First-principles data

CoSe in P6₃/mmc, (11-20) surface plane, 3.5 Å film by SevenNet-l3i5 (machine-learned potential) => specific surface energy 0.10 J/m²
LiGaS₂ in Pmn2₁ by AM05 => hole conductivity effective mass (directional harmonic mean) 1.060 m_0